DFT results

According to DFT-HSE06, NaYZnCl₆ (P-31c) has a theoretical lowest direct bandgap of 5.95 eV and a theoretical fundamental gap including spin–orbit effects of 5.93 eV.
According to DFT-r2SCAN, CrFe2Ni9 (P4/mmm) has a shortest Fe–Ni distance of 2.46 Å, a closest Ni–Ni contact distance of 2.48 Å and a shortest Cr–Ni distance of 2.49 Å.